Crystal, Symmetry, Functional, Result
Cs2SrPu3O12, P-1, r2SCAN+U, number of electrons in occupied 5p states per Cs atom 5.9; centre of gravity of the occupied Cs 5p states with respect to the top of the valence band -6.44 eV; number of electrons in occupied 6d states per Pu atom 1.6; centre of gravity of the occupied Pu 6d states with respect to the top of the valence band -3.52 eV; number of electrons in occupied 5f states per Pu atom 4.8; centre of gravity of the occupied Pu 5f states with respect to the top of the valence band -2.01 eV
V6CoPt, Pm-3, r²SCAN, number of electrons in occupied 3d states per V atom 4.0; E_F-referenced center of mass of the occupied V 3d partial DOS -1.87 eV; number of electrons in occupied 3d states per Co atom 7.8; E_F-referenced center of mass of the occupied Co 3d partial DOS -2.43 eV; number of electrons in occupied 5d states per Pt atom 8.7; E_F-referenced center of mass of the occupied Pt 5d partial DOS -5.18 eV
SrPdGaSi2, I-4m2, r²SCAN, number of electrons in occupied 3p states per Si atom 3.1; E_F-referenced center of mass of the occupied Si 3p partial DOS -3.51 eV
GaBO3 (gallium borate), Pnma, r²SCAN, number of electrons in occupied 4s states per Ga atom 0.5; centre of gravity of the occupied Ga 4s states with respect to the top of the valence band -6.74 eV; number of electrons in occupied 4p states per Ga atom 0.8; centre of gravity of the occupied Ga 4p states with respect to the top of the valence band -4.55 eV; number of electrons in occupied 2p states per B atom 1.0; centre of gravity of the occupied B 2p states with respect to the top of the valence band -4.93 eV
RbK2Sn2Br7, Imm2, r2SCAN+rVV10, number of electrons in occupied 4p states per Rb atom 6.0; centre of gravity of the occupied Rb 4p states with respect to the top of the valence band -10.77 eV; number of electrons in occupied 3p states per K atom 6.0; centre of gravity of the occupied K 3p states with respect to the top of the valence band -13.01 eV; number of electrons in occupied 5s states per Sn atom 1.9; centre of gravity of the occupied Sn 5s states with respect to the top of the valence band -5.44 eV
La3PtBi, Pnma, r2SCAN+rVV10, number of electrons in occupied 5d states per La atom 2.1; E_F-referenced center of mass of the occupied La 5d partial DOS -2.00 eV; number of electrons in occupied 4f states per La atom 0.1; E_F-referenced center of mass of the occupied La 4f partial DOS -2.09 eV; number of electrons in occupied 5d states per Pt atom 8.8; E_F-referenced center of mass of the occupied Pt 5d partial DOS -3.73 eV
Bi4SnS7, P21/m, r2SCAN+rVV10, number of electrons in occupied 6s states per Bi atom 1.9; centre of gravity of the occupied Bi 6s states with respect to the top of the valence band -10.47 eV; number of electrons in occupied 6p states per Bi atom 2.2; number of electrons in occupied 5s states per Sn atom 1.9; centre of gravity of the occupied Sn 5s states with respect to the top of the valence band -5.11 eV; number of electrons in occupied 5p states per Sn atom 1.6
HfCoRhPt, Pmmm, r²SCAN, number of electrons in occupied 5d states per Pt atom 8.9; E_F-referenced center of mass of the occupied Pt 5d partial DOS -3.95 eV
Y2Cu2Bi, P4/mbm, r²SCAN, number of electrons in occupied 4d states per Y atom 2.1; E_F-referenced center of mass of the occupied Y 4d partial DOS -2.15 eV; number of electrons in occupied 3d states per Cu atom 9.7; E_F-referenced center of mass of the occupied Cu 3d partial DOS -3.32 eV; number of electrons in occupied 6s states per Bi atom 1.7; E_F-referenced center of mass of the occupied Bi 6s partial DOS -11.46 eV
Sr2PdMoO6, C2/m, r²SCAN, number of electrons in occupied 4d states per Pd atom 8.5; centre of gravity of the occupied Pd 4d states with respect to the top of the valence band -2.02 eV; number of electrons in occupied 4d states per Mo atom 3.4; centre of gravity of the occupied Mo 4d states with respect to the top of the valence band -5.03 eV; number of electrons in occupied 2p states per O atom 5.0; centre of gravity of the occupied O 2p states with respect to the top of the valence band -3.12 eV
MnRhZn6, P-6m2, r²SCAN, number of electrons in occupied 3d states per Mn atom 5.9; E_F-referenced center of mass of the occupied Mn 3d partial DOS -3.01 eV; number of electrons in occupied 4d states per Rh atom 8.8; E_F-referenced center of mass of the occupied Rh 4d partial DOS -2.53 eV; number of electrons in occupied 3d states per Zn atom 10; E_F-referenced center of mass of the occupied Zn 3d partial DOS -7.74 eV
Li2MnGeBr6, R3, r2SCAN+U+rVV10, number of electrons in occupied 3d states per Mn atom 5.2; centre of gravity of the occupied Mn 3d states with respect to the top of the valence band -3.60 eV; number of electrons in occupied 4s states per Ge atom 2.0; centre of gravity of the occupied Ge 4s states with respect to the top of the valence band -6.13 eV; number of electrons in occupied 4p states per Ge atom 1.6; number of electrons in occupied 4p states per Br atom 5.5